Relaxed structures from a DFT study of these cases:
- C on O's site with added H near the interface of amorphous Al2O3 on amorphous InGaZn4O7
- C on O's site near the interface of amorphous Al2O3 on amorphous InGaZn4O7

They can include metastable forms and reference structures, such as a clean host or a free molecule. Learned potentials proposed many of the starting structures, and made any amorphous part.

A periodic cell (Al52CGa11HIn11O154Zn44, charge +4, net moment 1 μB), relaxed in r2SCAN:
274
Lattice="11 0 0 0 11 0 0 0 25.5228" pbc="T T T"
O 2.229 0.327 0.02
Al 3.671 1.356 0.008
Zn 3.634 4.419 0.019
Zn 0.587 1.325 0.119
O 5.652 3.99 0.164
Al 10.683 4.596 0.331
Zn 2.326 6.937 0.349
O 8.566 7.618 0.337
Zn 10.552 7.899 0.342
Zn 5.104 8.63 0.338
Ga 6.703 0.475 0.519
In 7.349 5.677 0.482
O 7.055 9.698 0.637
O 3.259 8.84 0.776
Zn 8.659 2.344 1.391
O 6.01 7.151 1.36
O 3.054 5.576 1.46
O 4.029 1.918 1.671
O 10.457 1.578 1.803
O 6.927 1.381 2.136
O 7.81 4.054 2.073
O 1.006 7.61 2.08
O 10.815 4.547 2.152
In 7.711 8.385 2.17
In 5.742 3.181 2.274
Zn 4.522 6.481 2.39
Zn 1.418 5.697 2.581
Zn 2.508 8.927 2.59
Zn 10.705 10.862 2.631
O 1.705 10.711 2.947
Ga 3.106 0.983 2.969
O 9.585 9.295 2.98
Zn 0.346 2.749 3.166
O 4.965 4.85 3.384
In 9.091 4.861 3.54
O 7.957 6.678 3.455
O 3.88 7.889 3.619
Zn 10.817 7.863 3.555
Zn 6.347 0.579 3.82
O 2.192 2.422 3.793
O 7.037 9.577 3.755
O 4.416 10.945 3.76
O 5.447 2.423 4.44
O 2.008 5.485 4.47
Zn 5.268 8.979 4.465
Ga 8.745 10.114 4.604
O 10.333 0.226 4.7
O 10.209 3.383 4.691
In 3.437 3.861 4.659
O 10.163 6.414 4.775
Zn 5.791 5.747 4.877
O 1.144 8.572 4.876
Zn 1.198 10.558 4.926
Zn 2.723 7.294 5.088
Ga 8.188 7.222 5.234
O 7.713 0.491 5.401
Zn 4.339 0.595 5.624
O 7.734 4.732 5.583
O 6.352 7.375 5.628
In 0.338 4.911 5.768
Zn 9.441 1.643 5.873
O 9.033 8.737 5.911
O 4.734 4.582 6.131
O 2.488 0.295 6.155
O 5.047 9.804 6.216
In 6.373 3.082 6.262
In 10.969 8.211 6.559
O 1.777 3.638 6.662
C 8.235 5.432 6.653
O 3.375 7.73 6.845
Zn 1.532 1.7 6.944
Zn 6.647 10.791 6.918
O 5.361 1.435 7.137
O 9.358 5.027 7.228
O 8.158 2.395 7.295
H 7.468 5.826 7.324
Zn 5.428 8.145 7.284
Zn 2.98 9.658 7.335
O 0.657 6.385 7.355
O 10.724 1.43 7.495
O 1.011 9.409 7.796
Zn 4.592 5.085 7.977
Zn 2.368 6.907 8.238
O 6.222 4.057 8.437
O 6.631 9.559 8.423
Zn 9.748 2.814 8.451
Ga 1.857 3.862 8.519
Zn 4.148 1.264 8.632
Zn 0.129 10.876 8.632
O 5.414 6.745 8.67
Zn 10.369 5.854 8.799
O 2.458 2.165 8.922
Zn 6.943 2.305 8.854
O 3.811 10.377 8.977
O 2.996 5.138 9.121
O 0.146 4.045 9.278
Zn 6.696 5.49 9.626
O 9.51 10.291 9.636
In 8.056 8.807 9.677
O 5.678 1.4 10.012
O 2.626 7.694 9.974
O 8.606 2.264 10.11
Zn 5.566 10.328 10.101
O 7.853 6.867 10.212
O 1.101 0.059 10.329
O 10.599 7.003 10.266
Zn 4.657 7.408 10.262
In 2.763 9.739 10.733
Ga 8.618 0.513 10.789
In 2.095 1.765 11.04
Ga 1.208 7.254 11.079
O 7.298 10.266 11.175
O 6.554 3.997 11.318
Zn 0.331 4.434 11.315
Zn 3.43 5.08 11.346
O 4.723 8.986 11.325
Zn 10.749 10.038 11.434
Ga 5.345 2.491 11.451
O 3.67 3.202 11.484
Ga 8.317 3.521 11.479
O 9.492 4.872 11.718
Zn 9.089 6.895 11.733
O 3.464 0.403 11.846
O 4.926 6.198 11.874
O 1.676 5.722 12.039
O 1.181 8.837 11.988
O 0.642 2.734 12.14
O 9.717 0.48 12.223
O 9.401 8.686 12.498
Zn 6.391 5.411 12.86
O 8.373 2.544 13.026
Zn 4.764 7.906 13.013
Zn 7.783 9.649 13.04
O 5.628 1.62 13.132
Ga 10.192 2.01 13.225
Al 4.103 0.531 13.459
O 8.024 6.271 13.563
Zn 10.995 8.591 13.654
Zn 9.645 5.276 13.817
O 2.994 7.52 13.822
Al 1.963 6.068 14.023
O 0.15 6.672 14.12
O 6.404 8.37 14.066
Zn 1.6 2.679 14.19
Zn 4.305 3.28 14.185
O 2.71 4.425 14.198
Ga 7.009 2.385 14.255
O 6.171 4.102 14.329
O 4.236 9.96 14.332
O 0.299 1.191 14.361
O 3.221 1.669 14.357
O 10.445 3.677 14.383
O 7.216 10.712 14.576
O 1.23 9.585 14.805
Al 2.855 8.881 14.94
Al 7.603 7.34 14.975
Al 5.81 9.793 15.262
Al 0.382 10.969 15.551
O 7.785 1.895 15.831
O 9.147 7.806 15.784
O 1.698 5.997 15.887
O 9.709 10.414 15.929
Al 8.129 0.185 16.011
O 4.298 5.714 15.986
Al 0.072 6.765 15.989
Al 10.734 3.772 16.118
Al 2.876 4.513 16.141
Al 5.872 4.804 16.101
O 1.471 3.257 16.238
O 4.646 3.265 16.191
O 6.788 6.404 16.184
O 5.356 0.166 16.547
O 10.06 5.409 16.523
O 3.194 8.386 16.583
O 6.487 8.925 16.668
O 0.906 0.529 17.046
O 7.383 4.173 17.002
Al 9.745 8.976 16.987
Al 4.857 1.79 17.141
O 0.341 8.198 17.062
O 9.838 2.869 17.261
Al 3.57 6.519 17.446
Al 1.62 1.99 17.524
Al 7.952 2.544 17.585
Al 8.577 5.337 17.567
O 7.757 0.034 17.754
Al 6.46 7.466 17.783
Al 1.929 8.65 17.839
O 3.29 1.534 17.93
O 3.024 4.772 17.904
Al 6.108 10.257 17.984
O 6.178 2.336 18.244
O 5.089 6.507 18.414
O 7.83 6.614 18.536
O 2.463 7.213 18.642
O 9.489 9.44 18.679
O 2.23 10.044 18.837
O 1.1 2.942 18.913
O 5.951 8.809 19.034
O 8.794 1.913 19.141
Al 10.216 3.066 19.131
O 9.206 4.581 19.11
O 5.103 0.131 19.319
Al 8.962 0.15 19.274
Al 3.34 0.349 19.253
Al 2.506 4.19 19.46
Al 5.75 3.115 19.753
O 3.939 3.127 20.078
O 6.488 4.704 20.082
O 1.158 5.289 20.089
Al 5.225 5.944 20.089
Al 10.015 8.523 20.083
Al 8.214 5.631 20.162
O 0.742 8.409 20.151
O 10.698 0.243 20.281
Al 2.04 6.967 20.344
Al 1.213 10.14 20.428
O 9.329 7.021 20.48
O 3.597 5.607 20.639
Al 5.035 8.673 20.557
O 7.772 10.792 20.584
O 2.472 0.437 20.805
Al 6.12 0.356 20.853
O 10.561 3.014 20.973
O 3.312 8.366 20.983
O 5.873 2.065 21.167
O 5.884 7.198 21.173
Al 0.607 4.343 21.439
Al 10.772 1.409 21.697
O 9.553 9.185 21.693
O 5.319 9.999 21.665
Al 4.191 2.628 21.83
O 8.438 5.524 22.026
O 2.23 3.739 22.064
O 1.849 6.65 22.152
Al 9.066 7.276 22.216
Al 8.408 10.459 22.266
O 0.987 10.061 22.379
Al 3.314 5.359 22.5
Al 2.376 0.313 22.6
O 9.276 1.083 22.566
O 3.967 1.158 22.821
O 4.707 4.074 22.784
Al 2.982 8.092 22.753
O 6.865 0.314 23.03
O 1.087 1.607 22.995
O 10.846 4.79 22.998
Al 5.987 7.247 23.041
O 7.682 7.887 23.072
O 4.227 6.861 23.157
Al 9.011 4.539 23.32
O 10.457 7.49 23.336
O 7.593 3.35 23.371
Al 10.635 9.319 23.375
Al 5.107 10.577 23.392
O 3.292 9.848 23.513
Al 7.936 1.638 23.563
Al 0.857 6.356 23.67
Al 1.68 3.283 23.795
Al 6.063 4.175 23.885
O 8.977 9.906 23.959
O 2.324 5.113 24.102
O 6.511 5.846 24.076
O 5.812 8.877 24.1
O 1.956 7.875 24.25
Al 7.733 8.832 24.613
O 3.078 2.77 24.773
Al 2.156 9.577 25.021
O 5.103 0.404 25.112
O 0.443 3.182 25.148
O 9.068 4.722 25.117
O 0.322 9.568 25.114
O 8.052 1.48 25.296
O 0.382 6.147 25.454

A periodic cell (Al52CGa11HIn11O154Zn44, charge +2, net moment 1 μB), relaxed in r2SCAN:
274
Lattice="11 0 0 0 11 0 0 0 25.5228" pbc="T T T"
O 2.197 0.284 0.033
Al 3.63 1.322 0.038
Zn 3.599 4.326 0.044
Zn 0.55 1.279 0.126
O 5.524 3.836 0.138
Zn 2.45 6.818 0.13
O 8.598 7.772 0.203
Al 10.701 4.569 0.315
Zn 10.573 7.88 0.428
Zn 5.12 8.655 0.378
Ga 6.666 0.498 0.482
In 7.597 5.85 0.63
O 7.026 9.73 0.607
O 3.224 8.771 0.745
Zn 8.649 2.299 1.366
O 3.037 5.588 1.417
O 6.043 7.219 1.449
O 3.982 1.847 1.696
O 10.443 1.519 1.799
O 7.783 3.983 1.989
O 6.894 1.382 2.087
O 10.869 4.448 2.116
O 0.813 7.603 2.13
In 5.725 3.201 2.214
In 7.753 8.458 2.161
Zn 4.487 6.527 2.364
Zn 1.375 5.725 2.489
Zn 2.34 8.838 2.523
O 8.708 6.603 2.591
Zn 10.72 10.862 2.748
Ga 3.071 0.937 3.027
O 1.695 10.642 3.018
Zn 0.385 2.731 3.108
O 9.521 9.354 3.082
O 4.91 4.877 3.289
In 9.024 4.749 3.524
Zn 10.449 7.628 3.534
O 3.809 7.93 3.588
O 6.965 9.654 3.697
Zn 6.302 0.699 3.805
O 2.186 2.397 3.803
O 4.414 10.973 3.845
Zn 5.186 9.099 4.327
O 5.413 2.507 4.356
O 2.005 5.437 4.38
In 3.498 3.811 4.629
Ga 8.63 10.225 4.576
O 10.266 3.314 4.676
O 10.329 0.19 4.78
Zn 5.855 5.665 4.758
O 0.931 8.393 4.861
O 9.969 6.214 5.001
Zn 2.615 7.267 5.001
Zn 1.132 10.362 5.027
O 7.624 4.746 5.169
O 7.691 0.734 5.29
O 6.607 7.166 5.609
Zn 4.378 0.519 5.734
In 0.456 4.783 5.679
Zn 9.519 1.703 5.869
Ga 8.296 6.413 6.026
O 2.511 0.161 6.143
In 6.497 3.153 6.145
O 4.74 4.601 6.098
O 5.222 9.709 6.208
O 8.426 9.357 6.273
O 1.843 3.508 6.627
O 3.336 7.679 6.739
In 10.992 7.972 6.675
Zn 6.77 10.786 6.893
Zn 1.604 1.571 7.001
Zn 5.354 7.928 6.968
C 8.837 8.28 6.951
O 5.45 1.5 7.061
O 8.402 2.708 7.268
O 0.753 6.111 7.377
Zn 3.002 9.581 7.395
O 10.787 1.276 7.529
H 8.629 4.442 7.495
O 8.783 5.414 7.714
O 1.071 9.307 7.758
Zn 4.691 5.029 7.979
Zn 2.502 6.836 8.243
O 6.346 4.074 8.318
Ga 1.932 3.819 8.473
O 5.509 6.789 8.508
Zn 4.252 1.216 8.597
Zn 9.925 2.57 8.629
O 6.993 10.298 8.711
Zn 0.178 10.714 8.674
Zn 7.009 2.3 8.788
Zn 10.438 5.74 8.843
O 2.537 2.121 8.887
O 3.916 10.332 8.932
Zn 7.142 5.677 9.021
In 8.292 8.72 9.044
O 3.094 5.07 9.1
O 0.236 3.953 9.295
O 9.615 10.181 9.782
O 2.554 7.641 9.944
O 5.661 1.51 9.963
O 8.624 2.188 10.092
O 10.513 7.016 10.234
Zn 5.714 10.398 10.211
O 7.565 7.12 10.266
Zn 5.425 7.381 10.338
O 1.238 10.991 10.302
In 2.886 9.624 10.677
Ga 8.596 0.402 10.8
In 2.182 1.713 11.015
Ga 1.147 7.251 11.042
Zn 3.463 5.147 11.224
O 4.827 8.922 11.28
Ga 5.351 2.512 11.443
Ga 8.323 3.475 11.44
O 6.575 3.934 11.368
Zn 0.359 4.394 11.354
Zn 10.832 10.037 11.449
O 3.668 3.232 11.521
O 7.176 10.575 11.503
O 9.484 4.866 11.607
Zn 8.97 7.016 11.647
O 3.559 0.341 11.807
O 4.956 6.193 11.886
O 1.673 5.722 12.016
O 1.212 8.805 12.003
O 0.722 2.691 12.141
O 9.831 0.511 12.155
O 9.405 8.682 12.591
Zn 6.422 5.354 12.806
O 8.424 2.553 13.035
Zn 4.759 7.879 12.994
Zn 7.777 9.639 13.06
O 5.607 1.664 13.17
Ga 10.225 1.993 13.188
Al 4.128 0.516 13.441
O 8.033 6.262 13.518
Zn 9.683 5.31 13.696
Zn 0.015 8.588 13.657
O 3.006 7.516 13.833
Al 1.987 6.06 14.004
Zn 1.607 2.696 14.147
Zn 4.31 3.249 14.116
O 0.186 6.666 14.135
O 6.386 8.339 14.092
Ga 7.037 2.392 14.232
O 2.739 4.426 14.2
O 3.189 1.635 14.311
O 10.499 3.742 14.328
O 6.198 4.102 14.339
O 4.242 9.954 14.331
O 0.251 1.253 14.443
O 7.209 10.678 14.628
O 1.242 9.606 14.807
Al 7.615 7.312 14.938
Al 2.861 8.887 14.93
Al 5.803 9.764 15.268
Al 0.386 10.977 15.562
O 7.788 1.888 15.827
O 9.125 7.805 15.783
O 1.746 5.992 15.902
O 9.718 10.415 15.947
Al 8.135 0.18 16.016
O 4.332 5.71 15.991
Al 0.114 6.736 15.987
Al 10.743 3.777 16.072
Al 2.922 4.479 16.125
Al 5.891 4.795 16.068
O 4.616 3.249 16.155
O 1.481 3.258 16.226
O 6.841 6.383 16.193
O 10.074 5.41 16.529
O 5.328 0.153 16.559
O 3.196 8.384 16.574
O 6.414 8.902 16.697
O 7.379 4.164 16.995
O 0.345 8.184 17.048
Al 9.747 8.958 16.966
O 0.917 0.515 17.065
Al 4.847 1.784 17.117
O 9.852 2.871 17.225
Al 3.56 6.503 17.425
Al 1.62 1.993 17.504
Al 8.556 5.36 17.529
Al 7.959 2.55 17.56
O 7.741 0.002 17.749
Al 6.449 7.46 17.791
Al 1.931 8.637 17.821
O 3.287 1.54 17.93
O 3.052 4.746 17.901
Al 6.086 10.243 17.989
O 6.171 2.329 18.221
O 5.071 6.52 18.425
O 7.816 6.61 18.549
O 2.451 7.194 18.625
O 9.487 9.416 18.662
O 2.231 10.023 18.828
O 1.103 2.937 18.9
O 8.806 1.899 19.098
Al 10.217 3.07 19.089
O 9.186 4.569 19.079
O 5.971 8.805 19.069
Al 8.949 0.133 19.244
Al 3.329 0.34 19.238
O 5.089 0.128 19.325
Al 2.509 4.173 19.45
Al 5.746 3.102 19.728
O 3.942 3.116 20.093
O 6.477 4.691 20.06
O 1.154 5.279 20.06
Al 8.203 5.613 20.145
Al 5.214 5.929 20.09
O 0.738 8.394 20.135
Al 10.011 8.49 20.058
O 10.682 0.236 20.257
Al 2.035 6.948 20.326
Al 1.192 10.129 20.408
O 9.355 6.977 20.469
O 3.588 5.588 20.639
Al 5.042 8.645 20.57
O 7.756 10.799 20.555
O 2.448 0.42 20.781
Al 6.106 0.346 20.859
O 10.554 3.023 20.935
O 3.31 8.339 20.97
O 5.9 2.069 21.153
O 5.86 7.163 21.202
Al 0.592 4.353 21.416
O 9.521 9.173 21.642
Al 10.752 1.418 21.657
O 5.302 9.983 21.662
Al 4.245 2.633 21.842
O 8.373 5.541 22.024
O 2.203 3.751 22.065
O 1.835 6.622 22.135
Al 9.026 7.292 22.187
Al 8.409 10.477 22.221
O 0.967 10.043 22.354
O 9.241 1.122 22.508
Al 3.301 5.339 22.505
Al 2.36 0.304 22.569
Al 2.966 8.084 22.727
O 3.961 1.147 22.775
O 4.721 4.086 22.81
O 1.068 1.591 22.945
O 6.842 0.32 22.995
O 10.807 4.806 22.96
O 7.644 7.918 23.034
Al 5.975 7.228 23.094
O 4.204 6.849 23.181
Al 8.974 4.569 23.322
O 10.425 7.487 23.289
O 7.568 3.378 23.391
Al 10.621 9.305 23.37
Al 5.08 10.564 23.382
Al 7.908 1.658 23.528
O 3.267 9.844 23.492
Al 0.796 6.352 23.633
Al 1.647 3.239 23.769
O 8.975 9.949 23.894
Al 6.055 4.211 23.982
O 2.316 5.1 24.108
O 5.778 8.877 24.104
O 6.516 5.88 24.231
O 1.91 7.88 24.189
Al 7.726 8.888 24.567
O 3.008 2.704 24.764
Al 2.128 9.551 25.007
O 5.061 0.394 25.087
O 0.392 3.135 25.094
O 9.096 4.75 25.102
O 0.302 9.552 25.096
O 8.044 1.46 25.253
O 0.392 6.131 25.43

A periodic cell (Al52CGa11HIn11O154Zn44, charge +3), relaxed in r2SCAN:
274
Lattice="11 0 0 0 11 0 0 0 25.5228" pbc="T T T"
O 2.191 0.318 0.042
Al 3.634 1.343 0.044
Zn 0.558 1.348 0.098
Zn 3.623 4.365 0.084
Zn 2.438 6.819 0.137
O 5.623 3.993 0.184
Al 10.663 4.624 0.31
O 8.544 7.639 0.292
Zn 5.052 8.627 0.301
Ga 6.678 0.505 0.481
In 7.328 5.716 0.511
Zn 10.566 7.919 0.469
O 7.03 9.731 0.564
O 3.197 8.79 0.749
O 5.934 7.178 1.343
Zn 8.633 2.335 1.388
O 3.019 5.6 1.457
O 3.991 1.9 1.703
O 10.446 1.597 1.779
O 6.902 1.38 2.101
O 7.783 4.048 2.063
O 10.804 4.551 2.123
In 7.68 8.446 2.081
O 0.816 7.644 2.194
In 5.718 3.196 2.313
Zn 4.476 6.507 2.43
Zn 1.369 5.772 2.547
Zn 2.397 8.871 2.537
Zn 10.73 10.873 2.597
O 9.537 9.359 2.885
Ga 3.058 0.964 3.012
O 1.682 10.658 3.005
Zn 0.319 2.735 3.177
O 7.948 6.662 3.243
O 4.871 4.869 3.424
In 9.107 4.857 3.478
O 3.752 7.896 3.642
Zn 10.691 7.921 3.74
O 6.951 9.549 3.684
Zn 6.298 0.615 3.806
O 2.158 2.417 3.801
O 4.39 10.965 3.799
O 5.549 2.461 4.375
Zn 5.165 9.015 4.378
O 1.919 5.511 4.456
Ga 8.694 10.198 4.48
O 10.306 0.287 4.637
O 10.189 3.401 4.681
In 3.325 3.877 4.727
O 9.928 6.344 4.854
Zn 5.676 5.695 4.963
Ga 8.117 7.336 4.959
Zn 1.074 10.45 5.015
O 0.913 8.496 5.143
Zn 2.563 7.351 5.152
O 7.665 0.523 5.329
O 8.975 8.786 5.641
Zn 4.279 0.45 5.696
O 7.764 4.717 5.728
O 6.429 7.236 5.656
In 0.308 4.912 5.772
Zn 9.448 1.621 5.885
O 2.432 0.193 6.166
O 4.714 4.467 6.174
O 5.136 9.717 6.173
In 6.366 2.957 6.251
O 1.786 3.594 6.615
C 8.202 5.188 6.838
O 3.401 7.687 6.847
In 10.696 8.186 6.937
Zn 6.69 10.757 6.906
Zn 1.577 1.645 6.996
O 5.317 1.358 7.089
O 8.162 2.303 7.286
H 7.603 5.974 7.308
Zn 5.456 8.13 7.287
O 9.302 4.874 7.359
O 0.687 6.265 7.377
Zn 2.941 9.582 7.414
O 10.746 1.366 7.488
O 1.065 9.358 7.914
Zn 4.662 5.035 8.023
Zn 2.389 6.873 8.254
O 6.37 4.094 8.378
O 6.795 9.534 8.406
Zn 9.815 2.69 8.53
Ga 1.882 3.851 8.488
O 5.457 6.721 8.643
Zn 4.187 1.185 8.672
Zn 0.145 10.836 8.693
In 8.573 8.498 8.837
O 2.497 2.145 8.884
Zn 7.005 2.328 8.894
Zn 10.421 5.858 8.872
O 3.942 10.285 8.958
O 3.042 5.095 9.117
O 0.188 4.001 9.285
Zn 6.802 5.518 9.628
O 9.531 10.24 9.704
O 5.691 1.419 9.953
O 2.702 7.661 9.989
O 8.652 2.234 10.11
O 7.909 6.934 10.134
Zn 5.817 10.179 10.083
O 1.193 0.053 10.331
Zn 4.759 7.402 10.255
O 10.719 6.88 10.42
In 2.863 9.743 10.723
Ga 8.631 0.443 10.822
In 2.122 1.776 11.04
Ga 1.328 7.257 11.156
O 6.585 3.954 11.308
Zn 0.352 4.493 11.328
Zn 3.491 5.063 11.344
O 4.787 8.965 11.333
Ga 5.377 2.43 11.439
Zn 10.789 10.003 11.415
O 7.181 10.573 11.411
O 3.713 3.187 11.491
Ga 8.351 3.487 11.477
O 9.491 4.862 11.709
Zn 9.059 7.026 11.673
O 3.52 0.426 11.84
O 4.982 6.184 11.872
O 1.26 8.863 12.011
O 1.77 5.71 12.101
O 9.862 0.532 12.16
O 0.717 2.788 12.168
O 9.442 8.729 12.574
Zn 6.452 5.384 12.835
O 8.408 2.519 13.035
Zn 4.81 7.891 13.007
Zn 7.77 9.665 13.016
O 5.621 1.663 13.176
Ga 10.24 2.026 13.204
Al 4.12 0.539 13.465
O 8.05 6.296 13.543
Zn 9.697 5.325 13.741
Zn 0.036 8.612 13.671
O 3.045 7.528 13.844
Al 2.028 6.069 14.046
O 6.42 8.378 14.084
Zn 1.627 2.708 14.179
Zn 4.338 3.258 14.152
O 2.763 4.425 14.236
O 0.214 6.684 14.153
Ga 7.046 2.388 14.255
O 6.212 4.11 14.339
O 4.258 9.974 14.336
O 0.294 1.251 14.42
O 3.219 1.657 14.375
O 10.463 3.728 14.373
O 7.233 10.717 14.609
O 1.265 9.616 14.821
Al 2.887 8.902 14.938
Al 7.632 7.346 14.957
Al 5.828 9.8 15.26
Al 0.404 10.993 15.563
O 7.798 1.908 15.849
O 9.145 7.824 15.797
O 1.774 6.019 15.93
O 9.733 10.434 15.947
Al 8.152 0.2 16.018
O 4.34 5.724 15.999
Al 0.133 6.758 16.006
Al 10.742 3.788 16.104
Al 5.903 4.817 16.081
O 1.482 3.278 16.249
O 4.638 3.275 16.181
Al 2.943 4.481 16.152
O 6.838 6.41 16.192
O 5.347 0.18 16.554
O 10.094 5.43 16.551
O 3.212 8.405 16.587
O 6.444 8.93 16.685
O 7.39 4.186 17.007
Al 9.762 8.985 16.977
O 0.918 0.532 17.073
Al 4.853 1.8 17.13
O 0.358 8.21 17.061
O 9.854 2.884 17.257
Al 3.548 6.529 17.42
Al 1.616 2.008 17.522
Al 8.572 5.376 17.545
Al 7.96 2.567 17.582
O 7.753 0.028 17.756
Al 6.45 7.481 17.784
Al 1.942 8.667 17.827
O 3.288 1.559 17.937
O 3.058 4.766 17.92
Al 6.097 10.265 17.979
O 6.174 2.349 18.24
O 5.063 6.551 18.419
O 7.811 6.625 18.551
O 2.445 7.218 18.632
O 9.496 9.446 18.673
O 2.23 10.048 18.846
O 1.101 2.949 18.924
O 8.799 1.921 19.13
Al 10.214 3.085 19.117
O 9.188 4.589 19.099
O 5.966 8.832 19.056
O 5.088 0.147 19.317
Al 8.953 0.156 19.259
Al 3.326 0.367 19.25
Al 2.496 4.193 19.46
Al 5.736 3.126 19.74
O 3.926 3.129 20.1
O 6.461 4.716 20.072
O 1.141 5.298 20.074
Al 8.195 5.638 20.146
Al 5.199 5.957 20.077
Al 10.008 8.52 20.071
O 0.734 8.418 20.161
O 10.688 0.257 20.281
Al 2.021 6.971 20.33
Al 1.196 10.151 20.422
O 9.342 7.009 20.47
O 3.578 5.611 20.645
Al 5.022 8.684 20.551
O 7.76 10.815 20.574
O 2.451 0.445 20.804
Al 6.107 0.364 20.838
O 10.548 3.037 20.969
O 3.296 8.372 20.976
O 5.882 2.079 21.161
O 5.847 7.202 21.18
Al 0.577 4.379 21.437
Al 10.758 1.431 21.687
O 9.521 9.192 21.666
O 5.297 10.015 21.657
Al 4.22 2.63 21.834
O 8.384 5.55 22.015
O 2.185 3.783 22.087
O 1.82 6.645 22.143
Al 9.029 7.301 22.189
Al 8.399 10.482 22.247
O 0.961 10.071 22.386
O 9.256 1.111 22.549
Al 3.285 5.368 22.503
Al 2.356 0.324 22.594
Al 2.95 8.111 22.73
O 3.954 1.167 22.808
O 4.683 4.08 22.802
O 6.846 0.33 23.025
O 1.073 1.618 22.994
O 10.797 4.837 22.987
Al 5.954 7.259 23.039
O 7.645 7.909 23.045
O 4.188 6.877 23.172
Al 8.965 4.582 23.32
O 10.41 7.507 23.311
O 7.561 3.378 23.373
Al 10.611 9.321 23.385
Al 5.081 10.591 23.38
Al 7.914 1.664 23.541
O 3.264 9.864 23.51
Al 0.787 6.387 23.644
Al 1.669 3.289 23.796
Al 6.035 4.197 23.909
O 8.961 9.928 23.932
O 2.321 5.14 24.133
O 6.481 5.869 24.096
O 5.771 8.887 24.076
O 1.899 7.905 24.201
Al 7.718 8.85 24.577
O 3.046 2.755 24.792
Al 2.111 9.575 25.015
O 5.064 0.414 25.103
O 0.413 3.207 25.119
O 9.041 4.76 25.115
O 0.285 9.568 25.128
O 8.039 1.503 25.271
O 0.374 6.179 25.45
